[ωB97M-V//ωB97X-D3(BJ)] the reactant complex of the gas-phase reaction Hf(CH3O)(MeCp)2(CH3) + Si(O)(OSiH3)2 → Hf(OSi(OCH3)(OSiH3)2)(MeCp)2(CH3), singlet; second reactant: a molecular model of a silanone, which is an Si=O; surface modeled: silica (remark: not checked against measurements): enthalpy minus the summed enthalpies of the isolated reactants, all at 298 K = -194.7 kJ mol⁻¹